DFT results

When the reaction Ir(cod)(Cp)* + H* → Ir(cod)* + CpH* on Ir(211) (cod: 1,5-cyclooctadiene) is calculated with harmonic transition-state theory on r2SCAN+rVV10//rev-vdW-DF2 (remark: the same calculation in rev-vdW-DF2 missed its lab check on barriers; an adsorbate's ring lies on the surface, and has nearly left its metal; the saddle is only one stage's, and another may be higher; the barrier may be far too high, as the path may not begin at the reactant's lowest pose; DFT didn't follow the whole path), the log10 of the forward rate constant in s⁻¹ (200 °C, per site at unit coverages) is -20.2, the log10 of the forward rate constant in s⁻¹ (300 °C, per site at unit coverages) is -14.4 and the log10 of the forward rate constant in s⁻¹ (400 °C, per site at unit coverages) is -10.2.

When a Be-on-C substitution in 4H-silicon carbide [P6₃mc, #186] (4H, charge +1, spin 3/2, on the quasi-cubic C site, C3v symmetry) is calculated with DD-PBE0 on HSE06 geometries (remark: such values missed their lab check; this charge is never the stable one; not corrected for spin contamination; values under 150 MHz may be the supercell's), the zero-field splitting D (spin-spin part only) is -94 MHz and the size of the zero-field splitting E (spin-spin part only) is 0.00 MHz.

When the gas-phase dissociative electron attachment e⁻ + Cu(acac)(PMe3) → Cu(PMe3)⁻ (as loosely held pieces) + acac (acac: acetylacetonato) is calculated with r2SCAN-D4//ωB97X-D3(BJ) (remark: not checked against measurements), the thermochemical threshold energy at 0 K is 4.02 eV.

When (001)-oriented polar orthorhombic Hf₀.₅Zr₀.₅O₂ (space group Pca2_1) between short-circuited oxygen-terminated IrO₂(100) electrodes (8 cation planes thick, ordered alloy, rutile IrO2 strained to fit the film, abrupt single-domain model, polarization counted from cubic fluorite, with 1/2 O removed and 1/2 F added for each outermost cation at its top interface, polarized away from the top interface) is calculated with LDA on r2SCAN+rVV10 geometries (remark: not checked against measurements; the reference film became distorted at an interface), the shift of the top interface's electron barrier from the stoichiometric interface's is -0.74 eV.